Compound	Symmetry	System	Method	Remark	Result	experiment
rhombohedral Ag₂TaNbO₆	R3	-	GGA-PBEsol	-	C33 240.1 GPa; C44 31.39 GPa; highest zone-center phonon frequency of the computed cell 882.0 cm⁻¹; Poisson's ratio (Voigt–Reuss–Hill average) 0.391; longitudinal wave velocity of the polycrystalline aggregate 5.276 km/s; vt (polycrystal) 2.236 km/s	-
cubic RuRhAgAl	F4̄3m	-	GGA-PBEsol	-	density of states within about 0.4 eV of the Fermi energy 1.126 states/eV per atom	-
manganese aluminate spinel	-	neutral antisite aluminum on the manganese sublattice, 28-atom supercell, referenced to the pure elements	MS2	doubtful: it includes the strain energy of another functional's geometry	defect formation energy -0.14 eV	-
PdTe2	P-3m1	-	GGA-PBEsol	-	a-axis lattice constant 4.040 Å; c lattice constant 5.064 Å; mass density 8.389 g/cc; average nearest-neighbor distance ⟨dNN⟩ 2.697 Å; shortest interatomic distance 2.697 Å	a = 4.037, c = 5.132 Å (merenskyite), density = 8.29 g/cm³ (CdI2 type, polycrystal)
HfTiO4	I41md	-	GGA-PBEsol	-	atomic volume 11.3 A^3/atom	-
Hf4S4TeSe3	P1	-	PBE+D3(BJ)	doubtful: it relaxed to a cell whose proportions differ from the given one's by over 8%	atomic volume 23.8 A^3/atom	-
orthorhombic Mg₂Zn₃Te₅	Imm2	(100)-oriented surface, film thickness 4.4 Å	PET-MAD-S 1.6 (machine-learned potential)	-	surface energy σ 0.30 J/m²	-
rhombohedral BiSbSeTe₂	R3m	2D sheet, 3-layer slab	PBE+D3(BJ)	doubtful	ionization energy 4.73 eV	-